First-principles data

DD-PBE0 on HSE06 geometries gives Mg on In's site next to Mg on In's site in bixbyite In2O3 (Ia-3) (charge -1, spin 1/2, on the In site with 6 O at a mean 2.18 Å and the In site with 6 O at a mean 2.19 Å, about C1 symmetry, nucleus: In with 6 O at 2.12 to 2.27 Å, 2.27 Å from the atom with the most spin) (remark: this charge is never the stable one; the isotropic part lacks core polarization) an isotropic part of the ¹¹⁵In hyperfine interaction of -65.1 MHz and an axial component of the ¹¹⁵In hyperfine tensor, (A∥ − a_iso)/2 of -2.78 MHz.